According to DFT-PBEsol, the (100) surface of Cs2CuNbSe4 (Fddd) (4.3 Å film) has an E_vac − E_F of 3.55 eV.